First-principles data

Calculations on vacancy-trapped fluorine in tantalum metal (Ta) in Im-3m (F coordinated by 5 Ta) with r²SCAN+rVV10 on rescaled r²SCAN geometries (remark: not checked against measurements) yield a binding energy of interstitial fluorine to the vacancy excluding ZPE (positive for attraction) of 1.91 eV and an E_b(F–vacancy) for interstitial F (positive = bound, incl. r²SCAN ZPE) of 1.92 eV.

Calculations on the reaction cyclo[C(CH3)(SiI)CHCHCHCH]* → cyclo[C(CH3)(Si)CHCHCHCH]* + I* on Si-terminated PtSi(011) (axes b < a < c) with r²SCAN+rVV10//rev-vdW-DF2 (remark: the same calculation in rev-vdW-DF2 missed its lab check; the saddle has no imaginary mode on a rigid slab) yield a forward barrier E_a,fwd, referenced to the adsorbed reactant of 0.08 eV.

With scalar-relativistic LDA, we obtain for a pair of neutral Cl and Bi atoms in vacuum (head-on approach along the lowest potential curve found, at the stated c.m. energy) (remark: not checked against measurements; lacks spin-orbit coupling, which matters here) an internuclear separation at closest approach for E = 1 eV of 1.851 Å, an internuclear separation at closest approach for E = 3 eV of 1.784 Å, an internuclear separation at closest approach for E = 10 eV of 1.635 Å, an internuclear separation at closest approach for E = 30 eV of 1.424 Å and an internuclear separation at closest approach for E = 100 eV of 1.136 Å.

Calculations on an M-phase (P21/c) ZrO2 (110) film with 8 layers of metal ions and vacuum on both sides (H2O coverage of 2 per 39 Å² on each side) with r²SCAN+rVV10 (remark: this method missed its lab check) yield a surface formation energy (mean of both faces, relative to the crystal and free H2O at 0 K) of 0.29 J m⁻² and a [E(slab + n H2O) − E(bare slab) − n E(H2O)]/n of -1.714 eV.

With vdW-DF2, we obtain for PH3 on clean Mo(110) (coverage 0.89 per nm², reacted: split into P (on Mo) and 3 × H (on Mo), 3 P-H bonds opened) (remark: the same calculation in r2SCAN+rVV10 missed its lab check; other products may be lower) an energy change on reactive adsorption of the gas-phase molecule (negative if exothermic) of -3.38 eV.

With scalar-relativistic r²SCAN, we obtain for a pair of neutral Ar and Ni atoms in vacuum (lowest electronic state found, unrestricted calculation) a difference between the numbers of majority- and minority-spin electrons at 1.1 Å of 0.00, a difference between the numbers of majority- and minority-spin electrons at 1.2 Å of 0.00, a difference between the numbers of majority- and minority-spin electrons at 1.3 Å of 0.00, a difference between the numbers of majority- and minority-spin electrons at 1.4 Å of 0.00, a difference between the numbers of majority- and minority-spin electrons at 1.5 Å of 0.00 and a difference between the numbers of majority- and minority-spin electrons at 1.6 Å of 0.00.

With r²SCAN, we obtain for a freestanding NW (wire axis ∥ [100], D = 0.99 nm) of niobium phosphide (NbP) in I4_1md (16-atom Nb8P8 repeat unit) a proportion of bulk bonds up to 3.06 Å long missing from the unrelaxed as-cut structure of 23 % and a proportion of under-coordinated atoms in the unrelaxed, as-cut geometry of 62 %.

Calculations on one N2 molecule in porous methylated silica glass (SiCOH) containing two CH3 groups per three Si (modeled by Si27C18O45H54) (at the bottleneck in one periodic cell, closest contact 2.81 Å between N of the gas and H of the glass, opening centred 2.56 Å from the nearest atom of the undisturbed structure) with r²SCAN on r²SCAN+rVV10 geometries (remark: not checked against measurements; the glass is a bond-switching model; a lower path may be missing; the top is approximate, as no saddle converged) yield a percolation barrier for permeation through the glass, measured from the free gas of 0.00 eV and an activation energy for diffusion, from the most stable site to the top of the easiest path through the glass of 0.09 eV.

With ωB97M-V/SMD//B3LYP-D4 with no outer waters, we obtain for [Ga(H3SiO4)(OH)(H2O)4]+ in water (octahedral, singlet, ligand bound by 1 O, protonated at O ×3; ligand, in any protonation state: silicate) a Ga IAO atomic charge of 1.33 e, an IAO-derived net charge of bound H3SiO4 of -0.50 e, a ⟨q_IAO⟩ of the H₂O ligands of 0.18 e, a partial charge on the hydroxide ligand from intrinsic atomic orbital analysis of -0.56 e and a charge of the most positive hydrogen atom in the intrinsic atomic orbital basis of 0.443 e.

With r²SCAN+rVV10, we obtain for the etch step (*Ge)2(*SiH)GeH + F(g) → (*Ge)2(*SiH)Ge• + HF(g) (F• taking H) on Si0.5Ge0.5(100)-(2×1), with one H on each dimer atom (1.22 nm² cell) (remark: one random arrangement of the alloy) a change in outward dipole moment per cell after the reaction step and removal of any gaseous product, relative to the surface before the step of -0.02 e Å.

Calculations on the gas-phase silylation reaction TiF4 + SiH4 → Ti(SiH3)F3 + HF with transition-state theory with Eckart tunneling on CCSD(T)//ωB97X-D3(BJ) (remark: not checked against measurements; its basis overbinds saddles with such heavy atoms, so the barrier is probably too low) yield a log10 of the bimolecular rate constant in cm³/(molecule·s) at 100 °C (high-pressure limit) of -41.9, a log10 of the bimolecular rate constant in cm³/(molecule·s) at 200 °C (high-pressure limit) of -35.6, a log10 of the bimolecular rate constant in cm³/(molecule·s) at 300 °C (high-pressure limit) of -31.5 and a log10 of the bimolecular rate constant in cm³/(molecule·s) at 400 °C (high-pressure limit) of -28.5.

With r²SCAN, we obtain for an O atom (bonded to 1 In, 2 Ga and 1 Zn; 2.98 Å from the defect) at an O vacancy (charge +2; the missing O was bonded to 1 In and 2 Zn; nearest metals Zn at 2.2 Å, In at 2.4 Å, Zn at 3.0 Å, Ga at 3.1 Å and Ga at 3.2 Å) in a-InGaZnO4 (low density, 5.24 g/cc) (remark: such values missed their lab check; a learned potential made the glass) a C_Q (e²qQ/h) of ¹⁷O of -2.39 MHz and an asymmetry parameter η of the electric field gradient tensor of 0.35.

With r²SCAN+rVV10, we obtain for polar orthorhombic (Pca21) ZrO2 with Si on 6.25% of the cation sites ((001) thin film, in-plane biaxial strain -1%, one Zr30Si2O64 quasirandom supercell, homogeneous ferroelectric switching along the polar/spacer layer-exchange path) (remark: not checked against measurements) a switching barrier E_b of 13.5 meV per formula unit, an E_reversed − E_initial (dopants fixed in place) of 0.0 meV per formula unit and a spontaneous polarisation along c, taken as half the switched charge of 43.0 μC cm⁻².

Calculations on one CH4 molecule in BPSG (Si28B6P4O75 model, Si:B:P = 14:3:2) (guest at the saddle point, in the migration bottleneck of one glass model, centred 2.88 Å from the nearest atom before gas insertion, tightest contact H to O 2.45 Å) with r²SCAN+rVV10 (remark: the glass is a bond-switching model; bonds of the glass change; the gas only turns or shifts at the saddle; counted from a lower form of the glass) yield a 7th highest harmonic frequency of the guest (host atoms fixed) of 1320 cm^-1, a 8th highest harmonic frequency of the guest (host atoms fixed) of 1310 cm^-1, a 9th highest harmonic frequency of the guest (host atoms fixed) of 1290 cm^-1, a 10th highest harmonic frequency of the guest (host atoms fixed) of 300 cm^-1, a 11th highest harmonic frequency of the guest (host atoms fixed) of 240 cm^-1 and a 12th highest harmonic frequency of the guest (host atoms fixed) of 220 cm^-1.

Calculations on P-3m1 Pt2Al3(01-12) with one adsorbed F atom per cell (151 Å² surface cell) with r²SCAN + Boltzmann transport (remark: this method missed its lab check on pure metals) yield a diffusivity of surface scattering, 1 - p (0 if perfectly specular) of 0.546, a surface-scattering contribution to the resistivity–thickness product per surface, thick-film limit, averaged over current directions of 15.76 μΩ cm nm, a (ρ_film − ρ_0)·t/2 for a thick film with two identical surfaces, j ∥ [2-1-10] of 4.16 μΩ cm nm, a (ρ_film − ρ_0)·t/2 for a thick film with two identical surfaces, j ∥ [01-1-1] of 27.54 μΩ cm nm, an effective diffuse-scattering area per defect of 4.2 Å² and a defect-induced increase in the resistivity-thickness product, scaled to a defect density of 1 nm⁻² of 1.20 μΩ cm nm.

With r²SCAN+rVV10, we obtain for the reaction [C6H6N]* + HfCl4 → Cl* + [C6H6N]HfCl3 at a full inhibitor layer of aniline (bound by aniline + OH* → C6H6N* + H2O; 4.2 per nm²) on Cu2O(100) with 5.6 bridging OH per nm² (a model of copper's native oxide) (1.43 nm² cell) (remark: not checked against measurements; in the adsorbed product the ligand only bridges to the surface) a reaction energy from the separated reactants to the adsorbed products of 0.40 eV.

With PBE0-D3(BJ)/SMD//B3LYP-D4 with no outer waters and a literature proton hydration energy, we obtain for the aqueous equilibrium [Ti(H2O)7]⁴⁺ ⇌ [Ti(OH)(H2O)5]³⁺ + H2O + H⁺ (remark: the same calculation in ωB97M-V/SMD missed its lab check; the method's mean absolute error on like measurements is 4.1 log units) a pKa value at 25 °C of -23.8.

With r²SCAN, we obtain for the La_Al defect in B3 aluminum arsenide a lanthanum Bader net charge at a total defect charge of 0 of 1.59 e.

Calculations on individual Cs atom on a free-standing graphene membrane with one C vacancy, its 3 undercoordinated neighbours replaced by N (at the saddle point for penetration through the sheet) with r²SCAN+rVV10 yield an atom–sheet distance, measured from the sheet's mid-plane of 0.06 Å, a Cs Bader charge of 0.84 e, a Hirshfeld spin population of Cs, N↑ − N↓ of 0.12 Bohr magnetons, a net magnetic moment (spin) of 2 Bohr magnetons, a nearest-neighbor Cs–N distance of 2.54 Å and a nearest-neighbor Cs–C distance of 2.56 Å.

Calculations on HfMoSi in Pnma (geometry optimized at the r²SCAN level, axis convention b < a < c) with r²SCAN+SOC + Boltzmann transport with a constant relaxation time (remark: the same calculation in r2SCAN missed its lab check on Hall coefficients for a constant mean free path; a component's sign depends on the scattering that is assumed) yield an ordinary Hall coefficient for B ∥ a and ω_cτ ≪ 1 at 295 K (R_H < 0 for electrons) of -1.93 ×10⁻¹⁰ m³/C, an ordinary R_H (B ∥ b, B → 0, 295 K) of -8.13 ×10⁻¹⁰ m³/C, an ordinary part of the weak-field Hall coefficient at 295 K for H//c (R_H < 0 if electron-like) of 2.43 ×10⁻¹⁰ m³/C and an ordinary ⟨R_H⟩ (295 K, B → 0, orientation average) of -2.54 ×10⁻¹⁰ m³/C.

With r²SCAN + T-matrix and Boltzmann transport, we obtain for the B_i defect in wurtzite gallium(III) nitride in P6_3mc (+3 charge state, 1 × 10²⁰ defects per cm³, excluding scattering by free carriers, isotropic average) (remark: this method missed its lab check on dopants that give free carriers; the defect's scattering is probably a little low) a phononic thermal conductivity k_ph at 200 K of 96.0 W/(m·K), a phononic thermal conductivity k_ph at 400 K of 56.2 W/(m·K) and a phononic thermal conductivity k_ph at 600 K of 42.9 W/(m·K).

Calculations on the Σ15 (5-12)[11-2] symmetric tilt grain boundary in fcc Al with r²SCAN (remark: this method missed its lab check) yield a grain-boundary energy γ_GB of 0.623 J m⁻² and a ΔV/A of 0.47 Å.

Calculations on gaseous SnH3(NH2) (name: amidotrihydridotin) with PBE0-D3(BJ)//ωB97X-D3(BJ) (remark: not checked against measurements) yield a vertical IE of 9.39 eV and an adiabatic ionisation energy of 8.65 eV.

With transition-state theory on optB88-vdW//r²SCAN+rVV10, we obtain for MoCl5 adsorbed on a full inhibitor layer of butanethiol (bound by BuSH → C4H9S* + ½ H2; 6.1 per nm²), less one molecule per cell, on clean (111) surface of copper (surface cell area 1.48 nm²) (remark: not checked against measurements; each molecule is taken to wait as the bound ion; it binds more strongly between the inhibitors; the adsorbed precursor is ionized, so this holds only at about one per cell; with estimated vibrations) an Arrhenius E_des for intact molecular desorption at 400 °C of 1.51 eV, a log10 k_des (k_des in s⁻¹) for desorption of the intact molecule at 250 °C of 2.3, a log10 k_des (k_des in s⁻¹) for desorption of the intact molecule at 400 °C of 5.6 and a log10 k_des (k_des in s⁻¹) for desorption of the intact molecule at 550 °C of 7.6.